La6Ge2AsTe3 in P-1, #2, neutral tellurium vacancy defect (site 2 of 2), 36-atom supercell; HSE12s; electronic density of states near the Fermi level (within about 0.4 eV) 0.321 states/eV per atom